First-principles data

* zincblende cadmium sulfide, [110] axis strained uniaxially by -2%: Stillinger-Weber (force field) elastic strain energy 3.342 meV per atom, uniaxial stress (+ tensile, − compressive) -2.170 GPa
* MgZn$_2$Se$_3$ (I$\bar{4}$m2), (001) plane strained biaxially by -3%: DFT (PBEsol) elastic strain energy 9.580 meV per atom, average in-plane normal stress (+ tensile, − compressive) -2.179 GPa
* AlB$_2$N$_3$ (P3m1), +2% (11$\bar{2}$0) biaxial strain, out-of-plane dimension fixed: DFT (r2SCAN) elastic strain energy 13.19 meV per atom, average in-plane normal stress (+ tensile, − compressive) 14.16 GPa
* In3GaP3As (Cm), +1.2% biaxial strain in the (001) plane: DFT (LDA) elastic strain energy 2.510 meV per atom, average in-plane normal stress (+ tensile, − compressive) 1.389 GPa
* MgLaCuP$_2$ (P3m1), -2.4% (11$\bar{2}$0) biaxial strain, out-of-plane dimension fixed: OFR2 elastic strain energy 15.33 meV per atom, average in-plane normal stress (+ tensile, − compressive) -5.234 GPa
* ordered ZnS$_{0.25}$Se$_{0.75}$ (I$\bar{4}$2m), uniaxial ε_[001] = +2%, ε$_⊥$ = 0: DFT (LDA) elastic strain energy 2.577 meV per atom, uniaxial stress (+ tensile, − compressive) 1.909 GPa
* A15 V3Ga (Pm-3n), +3.6% shear strain between [110] and [001]: PET-MAD-S 1.6 (machine-learned potential) elastic strain energy 2.256 meV per atom, σ$_{shear}$ 1.477 GPa
* tetragonal strontium molybdate, (001) plane strained biaxially by +1.5%: DFT (r2SCAN) elastic strain energy 2.839 meV per atom, average in-plane normal stress (+ tensile, − compressive) 2.010 GPa
* perovskite potassium magnesium fluoride, under +2.25% shear between [001] and [110]: PET-MAD-S 1.6 (machine-learned potential) elastic strain energy 1.013 meV per atom, σ$_{shear}$ 1.145 GPa
* TiPtSi (F$\bar{4}$3m), +1% (001) biaxial strain, out-of-plane dimension fixed: AM05 elastic strain energy 3.598 meV per atom, average in-plane normal stress (+ tensile, − compressive) 3.764 GPa
* Lu$_2$AsBi (R$\bar{3}$m), (0001) plane strained biaxially by +2.4%: CHGNet 0.3.0 (machine-learned potential) elastic strain energy 2.832 meV per atom, average in-plane normal stress (+ tensile, − compressive) 0.679 GPa
* PtNiCuAl3 (P3m1), +2.4% uniaxial strain along [1-100], other dimensions held: DFT (PBEsol) (remark: doubtful) elastic strain energy 5.862 meV per atom
* cubic perovskite cesium calcium bromide (Pm$\bar{3}$m), [001] axis strained uniaxially by +0.5%: r2SCAN+D3(BJ) elastic strain energy 0.101 meV per atom, uniaxial stress (+ tensile, − compressive) 0.249 GPa
* Al$_2$BP$_3$ (Imm2), (001) plane strained biaxially by +2.25%: SOGGA11 elastic strain energy 8.544 meV per atom, average in-plane normal stress (+ tensile, − compressive) 3.500 GPa
* ordered Al$_{0.75}$Ga$_{0.25}$O (P1), [001] axis strained uniaxially by -1.2%: DFT (PBEsol) elastic strain energy 0.867 meV per atom, uniaxial stress (+ tensile, − compressive) -1.546 GPa
* ordered Si$_{0.5}$Sn$_{0.5}$ (P6$_3$mc), +2% (0001) biaxial strain, out-of-plane dimension fixed: DFT (r2SCAN) elastic strain energy 10.52 meV per atom, average in-plane normal stress (+ tensile, − compressive) 2.956 GPa